Simulation summary

the gas-phase ligand exchange TaF5 + Al(C2H5)3 → Ta(C2H5)F4 + Al(C2H5)2F was studied in ωB97M-V//ωB97X-D3(BJ) (remark: not checked against measurements), where its H(products) − H(reactants) at 298 K equals -43.1 kJ mol⁻¹, its Δ_rG(100 °C, 1 bar) equals -51.1 kJ mol⁻¹, its Δ_rG(200 °C, 1 bar) equals -53.4 kJ mol⁻¹, its Δ_rG(300 °C, 1 bar) equals -55.8 kJ mol⁻¹ and its Δ_rG(400 °C, 1 bar) equals -58.2 kJ mol⁻¹.
Within RPBE//PBE0-D3(BJ), the gas-phase reaction Al(CH3CH(CH2)CH3)2(CH2CHCH2) → Al(CH3CH(CH2)CH3)(CH2CHCH2)(CH3CHCH2) + CH3 (remark: not checked against measurements) is found to have a 298 K enthalpy of reaction of 265.1 kJ mol⁻¹.
the oxidative addition reaction Co(CO)2(NO) + Si2H6 → Co(SiH3)2(CO)2(NO) in the gas phase was studied in PBE0-D3(BJ)//ωB97X-D3(BJ) (remark: the same calculation in ωB97M-V missed its lab check on transition metals' reaction enthalpies; spin-contaminated; the path may end in a higher isomer of the product), where its H(products) − H(reactants) at 298 K equals -82.9 kJ mol⁻¹.
the oxidative addition reaction RhH(CO)3 + H2 → RhH3(CO)3 in the gas phase was studied in PW6B95-D3(BJ)//ωB97X-D3(BJ) (remark: the same calculation in ωB97M-V missed its lab check on transition metals' reaction enthalpies), where its H(products) − H(reactants) at 298 K equals -1.2 kJ mol⁻¹.
the gas-phase reaction GeH3(SiH3) → GeH2 + SiH4 was studied in r2SCAN-D4//PBE0-D3(BJ) (remark: not checked against measurements), where its molar enthalpy of reaction, Δ_rH_m, at 298 K equals 181.9 kJ mol⁻¹.
the gas-phase reaction SiH3OCH(CH2N(CH3)2)(CH3) → SiH3OCH(CH2NCH3)(CH3) + CH3 was studied in ωB97M-V//PBE0-D3(BJ) in PySCF (remark: not checked against measurements), where its 298 K enthalpy of reaction equals 330.3 kJ mol⁻¹.
the gas-phase reaction Al(dmap)(CH3)2 → Al(CH3N(CH3)CH2CH(CH2)O)(CH3) + CH4 (dmap: 1-dimethylamino-2-propoxide) was studied in RPBE//PBE0-D3(BJ) (remark: not checked against measurements), where its 298 K enthalpy of reaction equals 84.2 kJ mol⁻¹.
the gas-phase reaction Ir(EtCp)(CO)2 → Ir(EtCp)(CO) + CO was studied in ωB97M(2)//PBE0-D3(BJ) (remark: not checked against measurements; a ground state's spin is unsure), where its 298 K enthalpy of reaction equals 295.0 kJ mol⁻¹.
the gas-phase reaction vtms → Si(CH2)(CH3)2 + C2H4 (vtms: vinyltrimethylsilane, SiC5H12) was studied in ωB97M(2)//PBE0-D3(BJ) (remark: not checked against measurements), where its 298 K enthalpy of reaction equals 221.3 kJ mol⁻¹.
the gas-phase abstraction Ni(tmeda)Cl2 + CH3 → Ni(tmeda)Cl + CH3Cl (tmeda: tetramethylethylenediamine) was studied in ωB97M-V//ωB97X-D3(BJ) (remark: this method missed its lab check on transition metals' reaction enthalpies), where its H(products) − H(reactants) at 298 K equals -3.6 kJ mol⁻¹, its Δ_rG(100 °C, 1 bar) equals -9.5 kJ mol⁻¹, its Δ_rG(200 °C, 1 bar) equals -10.4 kJ mol⁻¹, its Δ_rG(300 °C, 1 bar) equals -10.8 kJ mol⁻¹ and its Δ_rG(400 °C, 1 bar) equals -11.0 kJ mol⁻¹.
Within r2SCAN+rVV10//PBE0-D3(BJ), the gas-phase reaction WF3 → WF2 + F (remark: spin-orbit coupling is treated only roughly; a ground state's spin is unsure) is found to have a 298 K enthalpy of reaction of 577.0 kJ mol⁻¹.
the gas-phase reaction SiH3OCH(CH3)2 → CH3CHCH2 + SiH3OH was studied in RPBE//PBE0-D3(BJ) (remark: not checked against measurements), where its 298 K enthalpy of reaction equals 29.2 kJ mol⁻¹.
the gas-phase reaction GaCl2(NiPr2) → GaCl2(NHiPr) + propene was studied in PBE0-D3(BJ) (remark: not checked against measurements), where its molar enthalpy of reaction, Δ_rH_m, at 298 K equals 76.1 kJ mol⁻¹ and its entropy of reaction at 298 K and 1 bar equals 196 J/(mol K).
Within optB88-vdW//PBE0-D3(BJ), the gas-phase reaction NbF5 → NbF4 + F (remark: not checked against measurements) is found to have a 298 K enthalpy of reaction of 555.5 kJ mol⁻¹.
Within ωB97M-V//ωB97X-D3(BJ), the gas-phase ligand exchange Ni(CH2CHCH2)2 + BH3 → NiH(CH2CHCH2) + BH2CH2CHCH2 (remark: not checked against measurements) is found to have a H(products) − H(reactants) at 298 K of 112.9 kJ mol⁻¹, a Δ_rG(100 °C, 1 bar) of 93.4 kJ mol⁻¹, a Δ_rG(200 °C, 1 bar) of 88.2 kJ mol⁻¹, a Δ_rG(300 °C, 1 bar) of 83.1 kJ mol⁻¹ and a Δ_rG(400 °C, 1 bar) of 78.0 kJ mol⁻¹.
Within r2SCAN-D4//ωB97X-D3(BJ), the gas-phase abstraction Ti(N(CH3)2)4 + H → Ti(CH3NCH2)(N(CH3)2)3 + H2 (remark: the same calculation in ωB97M-V missed its lab check on transition metals' reaction enthalpies) is found to have a H(products) − H(reactants) at 298 K of -69.7 kJ mol⁻¹.